First-principles data

HSE06+D3(BJ) predicts that a two-dimensional crystal of Bi$_{5}$SbS$_{2}$Te$_{7}$ (Cm) (1 layer) has a calculated band gap of 1.41 eV. r²SCAN+rVV10 predicts that a (111) slab of Cs$_{2}$PoI$_{6}$ (Fm-3m) (6.8 Å film) has a calculated band gap of 2.17 eV. LDA predicts that a (100) slab of In$_{5}$N$_{2}$PAs$_{2}$ (Imm2) (7.8 Å film) has a calculated band gap of 0.65 eV. HSE06 gives a (110) slab of MnP-type platinum monosilicide (4.5 Å film) a calculated band gap of 0.00 eV. As measured, bulk PtSi (B31, Pnma) has a band gap of 0 eV (a metal, no gap).